Computed values

| crystal | space group | system | functional | remark | result |
|---|---|---|---|---|---|
| orthorhombic HfNZr2 | Immm | +1.5% biaxial strain in the (001) plane, other dimensions held | r²SCAN | - | electronic DOS in a window of about ±0.2 eV centered on the Fermi energy 0.471 states/eV per atom; average electron speed at the Fermi level 4.061 10⁵ m/s; strain-induced change in total energy 9.413 meV per atom; direction-averaged in-plane stress σip (positive for tension) 5.530 GPa |
| orthorhombic Hg2KPSe4 | I222 | - | HSE | - | E_form -0.42 eV/atom |
| double perovskite La2NaO6Ta | - | +0.8% biaxial strain in the (100) plane | r²SCAN | - | computed band gap 4.53 eV |
| NiGe | I4/mmm | - | LDA | - | electronic DOS in a window of about ±0.2 eV centered on the Fermi energy 0.446 states/eV per atom; average electron speed at the Fermi level 5.942 10⁵ m/s; total energy with respect to the P213 structure -7.39 meV per atom |
| monoclinic C5H4N2Se2 | P21/m | at 1 GPa | r2SCAN+D3(BJ) | - | mean atomic volume 11.2 Å³ per atom |
| orthorhombic CSe2 | Pnma | - | r2SCAN+D3(BJ) | - | computed min. direct gap 2.488 eV |
| monoclinic AlLaPt | C2/m | - | GGA-PBEsol | - | elastic Debye temperature θD 233.0 K |
| MgScZr | I4mm | - | RPA@r2SCAN | - | E_form -0.04 eV/atom |
| SnMo3SSe7 | Pm | - | LDA | - | electronic DOS in a window of about ±0.4 eV centered on the Fermi energy 0.261 states/eV per atom |
| trigonal Pd3S8Ta2 | P-3m1 | - | rVV10 | doubtful | orientationally averaged effective hole mass (harmonic average) 1.712 m0 |
| tetragonal Cu2HgS4Ti | I-42m | +2.25% uniaxial strain along [100] | HSE | - | conduction-band effective mass 0.65 m0 |
| cubic O6Sr3W | Fm-3m | - | GGA-PBEsol | - | mean atomic volume 15.2 Å³ per atom |